Calculations on the acid dissociation [Au(HSO₄)(OH)(H₂O)₂]⁺ ⇌ [Au(SO₄)(OH)(H₂O)₂] + H⁺ in water (ligand, in any protonation state: sulfate) with ωB97M-V/C-PCM//B3LYP-D4 with no outer waters and a literature proton hydration energy (remark: the same calculation in ωB97M-V/SMD missed its lab check) yield a dissociation constant (pKa, 25 °C) of -14.3.